Simulation summary

Crystal; Method; Lattice constant of the cubic crystal in PBEsol [Å]; Lowest polar frequency in PBEsol [cm⁻¹, negative if imaginary]; Depth of the deepest polar well in PBEsol [meV per formula unit]; Polarisation at the well's bottom in PBEsol [μC/cm²]; Polar mode's effective charge in PBEsol [e]
tetragonal perovskite TiBaO3; GGA-PBEsol; 3.97; -186; 20; 39.7; 10.15